Simulation summary

At the DD-PBE0 on HSE06 geometries level, a defect pair of a gallium monovacancy and oxygen on the nitrogen site in wurtzite GaN (P6₃mc) (Q = +1, S = 3/2, point group ~Cs) (remark: a state with opposed spins is lower; the ground state is unsure) shows a total gallium spin population of -0.02 electrons, a total nitrogen spin population of 3.00 electrons and a total oxygen spin population of 0.02 electrons.
At the DD-PBE0 on HSE06 geometries level, lithium on the zinc site in InGaZnO₄ (P2/m) (Ga and Zn ordered in rows, charge +1, spin 1, about C1 symmetry) shows a total gallium spin population of -0.04 electrons, a total indium spin population of -0.01 electrons, a total lithium spin population of -0.01 electrons, a total oxygen spin population of 2.04 electrons and a total zinc spin population of 0.01 electrons.
According to r²SCAN on HSE06 geometries, nitrogen on the oxygen site in monoclinic Ga₂O₃ (net charge 0, electron spin 1/2, host O site with 3 bonds to Ga averaging 1.87 Å, symmetry close to Cs) has a total gallium spin population of -0.02 electrons, a total nitrogen spin population of 0.87 electrons and a total oxygen spin population of 0.15 electrons.